Crystal	Symmetry	System	Theory	Calculated electronic band gap [eV]
Ga1 Nb1 Ru3 Ti1	Amm2	-1.5% uniaxial strain along [001]	HSE06	0.00
B2 Ga1 N1 P2	P3m1	-	TASK	1.54
As1 Br1 Te1	P6$_3$mc	-	DD-r²SCANH	1.52
AlInGaBAs4	Pm	-	LDA	0.26